First-principles data

formula & symmetry & method & result \\
\hline
Au7In2Si2Sr & C2/m, No. 12 & r²SCAN & imaginary dielectric function ε2 (interband only) at 3 eV 10; imaginary dielectric function ε2 (interband only) at 5 eV 4.9 \\
AuNb5Pd4 & P4/mmm, No. 123 & r²SCAN & reflectivity for light of wavelength 450 nm 49 %; reflectivity for light of wavelength 550 nm 62 %; reflectivity for light of wavelength 633 nm 69 %; reflectivity for light of wavelength 650 nm 70 % \\
Cr3Mn2N & P41, No. 76 & r²SCAN & D(EF) 0.34 per eV per atom \\
Mg5Pt4In & P4/mmm & r²SCAN & volume-specific absorption cross-section σ_abs/V of a small sphere in H₂O (400–700 nm) 16 μm²/μm³; volume-specific absorption cross-section σ_abs/V of a small sphere in H₂O (700–1350 nm) 3.2 μm²/μm³ \\